Computed values

With HSE06 on r²SCAN geometries, we obtain for an O atom (bonded to 1 In and 2 Zn; 3.92 Å from the defect) at an O vacancy (charge 0; the missing O was bonded to 2 In and 1 Zn; nearest metals Zn at 1.6 Å, In at 1.9 Å, In at 2.5 Å, Ga at 3.0 Å and Ga at 3.5 Å) in a-InGaZnO4 (low density, 4.75 g/cc) (remark: such values missed their lab check; a learned potential made the glass) a ¹⁷O quadrupolar coupling constant C_Q of 5.59 MHz.
With B2GP-PLYP-D3(BJ)//ωB97X-D3(BJ), we obtain for gaseous OCH2CF3 (name: 2,2,2-trifluoroethoxyl radical) an adiabatic electron affinity of 2.49 eV.
Calculations on an N dangling bond (backed by two Si) with added H near the interface of nitrided SiO2 on Si0.75Ge0.25(110) strained to Si (0.2 Å deep in Si0.75Ge0.25, measured from interface 2) with r2SCAN (remark: one site in one model; shallow levels aren't counted; a lower structure may be missing) yield a thermodynamically stable charge state for all Fermi levels in the Si0.75Ge0.25 gap of 0.00 e.
Calculations on substitutional F on the O site in amorphous Ga-Zn-O (Ga:Zn = 2:1) (site: O, original coordination: 2 Ga (1.82, 1.84 Å) + 1 Zn (1.95 Å), Fermi level: CBM, reference states: ½F2 and ½O2) with DD-PBE0 (remark: a learned potential made the glass; not checked against measurements; one site in one model; includes a lasting rearrangement of the glass) yield an E^f (q = +1) of 0.26 eV and an E^f (q = -1) of 0.00 eV.
With optB88-vdW//rev-vdW-DF2, we obtain for Si3H8 adsorbed on Si-terminated C54-TiSi2(111) precovered with 8.8 Si per nm² (1.36 nm² cell) (remark: the same calculation in rev-vdW-DF2 missed its lab check on clean surfaces) an E_ads (negative if bound) of -0.62 eV.
With rev-vdW-DF2 with HSE06 band edges, we obtain for interstitial Li in rutile GeO2 in P42/mnm (with the pure elements as reservoirs) (remark: a lower state may be missing; not checked against measurements) a defect formation energy at mid-gap of -1.78 eV and a favored charge state for the Fermi level at the gap center of 1 e.
With r2SCAN, we obtain for O interstitial in 10:1:1 (In:Ga:Zn) amorphous In-Ga-Zn oxide (charge 0, as a peroxide ion, with O bonded to In at 2.12 Å, Ga at 2.15 Å, and O bonded to In at 2.17 Å, In at 2.18 Å) (remark: a learned potential made the glass) an O–O bond length of 1.471 Å, an ω_max of the defect (harmonic, host fixed) of 896 cm-1 and a Bader charge averaged over those O atoms of -0.69 e.
With LDA, we obtain for wurtzite Al0.75Sc0.25N with 8.33% Ga on the cation sublattice (stress-free, Al32Sc12Ga4N48 SQS supercell, one configuration) (remark: the same calculation in r2SCAN+rVV10 missed its lab check) a high-frequency dielectric constant perpendicular to the c axis of 5.24 and an electronic contribution-only relative permittivity ε_∞,33, 3 ∥ c of 5.49.
With PBE0-D3(BJ)//ωB97X-D3(BJ), we obtain for the gas-phase dissociation n-Si4H10 → SiH3SiH2SiH2 + SiH3 (parent molecule: tetrasilane) (remark: not checked against measurements) a D_0 of 3.10 eV.
With r²SCAN+rVV10, we obtain for a single Ir adatom on Ir(111) with Pb in a quarter of its top layer (remark: a lower site may have been missed; the adatom is metastable, as it's lower once it enters or rearranges the surface; the added element's arrangement is assumed) an exchange-reaction energy with a surface atom of -2.849 eV.
With HSE06 on r²SCAN+rVV10 geometries, we obtain for antipolar orthorhombic (Pbca) HfO2 with Si on 6.25% of the cation sites (clamped to the polar phase's (001) plane at -1% biaxial strain, in its own lowest orientation, one quasi-random Hf30Si2O64 cell) (remark: not checked against measurements) an energy relative to the polar o-phase (Pca2_1) film of 14.0 meV per formula unit.
With HSE06, we obtain for oxygen vacancy near the a-HfO2/a-InGaZn4O7 interface (5.5 Å from interface 1 in a-InGaZn4O7, coordinated by 1 In and 3 Zn) (remark: one site in one model) a spin-only total magnetic moment of the supercell, charge state +2 of 0.00 μ_B and a shortest Zn–In separation across the vacancy, charge state +2 of 3.45 Å.
Calculations on CNH2 on the Ru/Si-terminated CsCl-type RuSi(110) surface with rev-vdW-DF2 yield a closest C(ads)–Si(surf) contact of 1.84 Å, a closest C(ads)–Ru(surf) contact of 2.02 Å, a closest N(ads)–Ru(surf) contact of 2.28 Å, an intramolecular C–N bond length of the adsorbed species of 1.39 Å and an intramolecular N–H bond length of the adsorbed species of 1.02 Å.
Calculations on Ag substituting for one Ni atom at a depth of 0.3 Å in Ni/Si-terminated NiSi(111) (b < a < c setting) with BEEF-vdW on rescaled rev-vdW-DF2 geometries (remark: the same calculation in rev-vdW-DF2 missed its lab check on pure metals) yield an E_f(Ag_Ni) vs. solid Ag and FM bulk Ni of 1.21 eV and a ΔE_seg (this site minus the equivalent site at 4.0 Å depth) of -1.28 eV.
With HSE06 (relaxed in HSE06), we obtain for Cl_i defect in amorphous In-Zn oxide, cation ratio In:Zn = 1:3 (at a site where it rests at charge -1 as a chloride ion, with Cl bonded to Zn at 2.37 Å, Zn at 2.56 Å, Zn at 2.73 Å, Zn at 2.74 Å, Zn at 2.79 Å, Zn at 2.84 Å, Fermi level at the conduction band minimum, against ½Cl2) (remark: a learned potential made the glass; not checked against measurements; one site in one model; includes a lasting rearrangement of the glass) an E^f (q = -1) of 0.05 eV.
With a mean-field microkinetic model on r²SCAN+rVV10//rev-vdW-DF2 (worse than guessing on published processes), we obtain for thermal ALD of MoSi2 with MoF6 precursor followed by SiH3Cl co-reactant on MoSi2(10-11) (hexagonal phase, Si termination) (doses: 10 Pa for 2 s then 100 Pa for 10 s, with 5 s purges) (remark: this model missed its lab check; some by-products' volatility is assumed; saturation is unsure, as dense layers rebuild the surface; self-limited growth, off the film's composition) a net areal density of Mo atoms added per cycle at 300 °C of 0.90 atoms/nm² and a net areal density of Si atoms added per cycle at 300 °C of 0.57 atoms/nm².
Calculations on dissociative ionization of gaseous BH3(NH3) to BH3⁺ + NH3 + 2e⁻ by electron impact with ωB97M-V//ωB97X-D3(BJ) (remark: not checked against measurements) yield a thermochemical threshold at 0 K of 13.01 eV.
With PBE0-D3(BJ)//ωB97X-D3(BJ), we obtain for the gas-phase dissociative electron attachment e⁻ + HfClBr → HfBr + Cl⁻ (remark: not checked against measurements) a thermochemical threshold at 0 K of 1.77 eV.
Calculations on a threefold-coordinated Si with two O and one Si neighbours and an unpaired dangling bond, near the SiO2/Si(111) interface (1.4 Å deep in a-SiO2, measured from interface 1) with TASK (remark: one site in one model; shallow levels aren't counted) yield a stable charge state at the Si VBM of 1 e and a defect charge state with the Fermi level at the Si conduction band edge of 0.00 e.
Calculations on the elementary step TaCl3* → TaCl2* + Cl* on the N-terminated (10-11) surface of ε-phase TaN with rev-vdW-DF2 (remark: this method missed its lab check) yield a forward barrier E_a,fwd, referenced to the adsorbed reactant of 0.24 eV and an E_TS relative to the gas-phase reactant of -5.44 eV.
With LDA, we obtain for a cell of 16 MgO formula units in the NaCl structure with 2 Be substituting for Mg (one quasi-random cell, (001) film clamped to the lattice of NbN, space group P1, pseudocubic axes a ≤ b) (remark: not checked against measurements) a lattice parameter a of 4.355 Å, a cell length b of 4.364 Å, a cell parameter along the c axis of 4.008 Å, a unit-cell volume per formula unit (V/Z) of 19.05 Å3 and a largest departure of a unit-cell angle from 90° of 0.6 degrees.
Calculations on the gas-phase dissociative electron attachment e⁻ + Ge(OH)(Me-amd) → Ge(OH)⁻ + Me-amd (Me-amd: N,N'-dimethylacetamidinato) with B2GP-PLYP-D3(BJ)//ωB97X-D3(BJ) (remark: not checked against measurements) yield a thermochemical threshold at 0 K of 3.29 eV.
With HSE06, we obtain for Fe on Si's site in diamond cubic Si in Fd-3m (charge +1, spin 3/2, about Cs symmetry, nucleus: Si with 3 Si at 2.32 to 2.37 Å and 1 Fe at 2.39 Å, 2.39 Å from the atom with the most spin, mean of 2 alike) (remark: not fully relaxed; may be spin-contaminated; not a gapped ground state in this method; sensitive to the k-mesh) a N↑ − N↓ in the atom's Voronoi cell of -0.168 electrons, a PAW-sphere s spin population of the atom of -0.013 electrons, a N_p↑ − N_p↓ in the atom's PAW sphere of -0.082 electrons and an atomic d spin population ρ_d (PAW sphere) of 0.002 electrons.
With a collision-limit estimate on ωB97M(2)//PBE0-D3(BJ), we obtain for the gas-phase reaction InCl2(NHEt) → InCl2 + NHEt (remark: not checked against measurements) a log10 k_∞ (s⁻¹), upper bound, 200 °C of -10.4, a log10 k_∞ (s⁻¹), upper bound, 300 °C of -5.2 and a log10 k_∞ (s⁻¹), upper bound, 400 °C of -1.6.